{"formula": "gaseous Nb(O)HEt2⁻", "case": "doublet, rearranged, anion of: diethylhydridooxoniobium", "xc": "ωB97X-D3(BJ)", "Nb-O distance [Å]": 1.727, "shortest Nb-H distance [Å]": 1.877, "shortest Nb-C distance [Å]": 2.224}